DFT results

Task: estimate the r2SCAN result for the (100) surface of AgCu₄O₈Zn (space group C2/m, No. 12).
Answer: surface formation energy 0.21 J/m²

Task: estimate the r2SCAN result for the (011) surface of MnAs2 (space group Pnnm).
Answer: surface formation energy 0.84 J/m²

Task: estimate the r2SCAN result for the (101̄0) surface of F₅NaOY₂ (space group P3m1, No. 156).
Answer: surface formation energy 0.60 J/m²

Task: estimate the r²SCAN+rVV10 result for the (100) surface of AsCdLuSe (space group Pnma, No. 62).
Answer: surface formation energy 0.62 J/m²

Q: What does r2SCAN give for the (001) surface of Ir₃LaNi₂ (space group Amm2, No. 38) (no spin)?
A: The surface formation energy is 1.90 J/m².

Task: estimate the r²SCAN+rVV10 result for the (201̄) surface of Hg₂Se₃TeZn₂ (space group C2, No. 5).
Answer: surface formation energy 0.39 J/m²

Q: What does r2SCAN give for the (010) surface of Fe₃Pd₅ (space group Cmmm, No. 65)?
A: The surface formation energy is 1.85 J/m².

Task: estimate the r²SCAN+rVV10 result for the (101̄1) surface of Ir₂Se₃Si₃ (space group R3̄, No. 148).
Answer: surface formation energy 1.28 J/m²

Task: estimate the r2SCAN result for the (0001) surface of Ba₅I₂O₉Ru₂ (space group P6₃/mmc, No. 194).
Answer: surface formation energy 0.08 J/m²

Task: estimate the r2SCAN result for the (110) surface of Hf₃Mg₃N₅O₃Sc₂ (space group P4/mmm, No. 123).
Answer: surface formation energy 1.38 J/m²

Task: estimate the r²SCAN+rVV10 result for the (110) surface of LiZn2InS4 (space group I-4) (remark: may be polar).
Answer: surface formation energy 0.78 J/m²

Q: What does r2SCAN give for the (112̄0) surface of HfN₂Zn (space group P3m1, No. 156)?
A: The surface formation energy is 1.72 J/m².

Q: What does r2SCAN give for the (110) surface of AlO₄W (space group C2/m, No. 12)?
A: The surface formation energy is 1.63 J/m².

Task: estimate the r2SCAN result for the (110) surface of SrHfO3 (space group Pnma).
Answer: surface formation energy 1.33 J/m²

Q: What does r2SCAN give for the (110) surface of AuAl (space group P21/c)?
A: The surface formation energy is 1.17 J/m².

Task: estimate the r²SCAN+rVV10 result for the (0001) surface of CS₃₅W₁₈ (space group P3m1, No. 156).
Answer: surface formation energy 0.19 J/m²

Task: estimate the r2SCAN result for the (0001) surface of Co₃GeMn₂ (space group P3̄m1, No. 164).
Answer: surface formation energy 2.32 J/m²

Task: estimate the r2SCAN result for the (20-1) surface of Ba3Sr9Bi4Br12 (space group C2).
Answer: surface formation energy 0.24 J/m²

Task: estimate the r2SCAN result for the (101̄0) surface of O₂PbZr₄ (space group P6₃/mmc, No. 194).
Answer: surface formation energy 1.31 J/m²

Task: estimate the r2SCAN result for the (131̄) surface of Au₃Hf₂NaO₆ (space group C2/m, No. 12).
Answer: surface formation energy 0.86 J/m²

Task: estimate the r2SCAN result for the (01-11) surface of Cs2Ba2Zn3P4 (space group P-3m1) (remark: perhaps lowered by a distortion).
Answer: surface formation energy 0.36 J/m²

Q: What does r²SCAN+D4 give for the (101̄0) surface of LiS₆Ta₂ (space group P3̄1m, No. 162)?
A: The surface formation energy is 0.20 J/m².

Task: estimate the r2SCAN result for the (101) surface of Ge₂Ru₄SiSn (space group P1, No. 1).
Answer: surface formation energy 1.77 J/m²

Task: estimate the r²SCAN+rVV10 result for the (001) surface of CaSnTe2 (space group I41/amd).
Answer: surface formation energy 0.38 J/m²

Q: What does r2SCAN give for the (100) surface of AgCdCuSe₄Si (space group I4̄, No. 82)?
A: The surface formation energy is 0.45 J/m².

Q: What does r2SCAN give for the (101̄7) surface of CdCu₂Ge₃S₈ (space group R3̄m, No. 166)?
A: The surface formation energy is 0.41 J/m².

Q: What does r²SCAN+rVV10 give for the (107) surface of AcCuSb₂ (space group I4/mmm, No. 139)?
A: The surface formation energy is 0.93 J/m².

Q: What does r2SCAN give for the (102̄) surface of β-B₂HfO₅?
A: The surface formation energy is 1.29 J/m².

Q: What does r2SCAN give for the (011) surface of Cu₂SSe (space group Pna2₁, No. 33)?
A: The surface formation energy is 0.45 J/m².

Task: estimate the r2SCAN result for the (101̄3) surface of NaRhS₂ (space group P3̄m1, No. 164).
Answer: surface formation energy 0.75 J/m²

Q: What does r2SCAN give for the (101) surface of Ba₂GaLuO₃Sn (space group P4/nmm, No. 129)?
A: The surface formation energy is 0.69 J/m².

Task: estimate the r2SCAN result for the (100) surface of N₁₈Ta₃W₈ (space group Amm2, No. 38).
Answer: surface formation energy 2.22 J/m²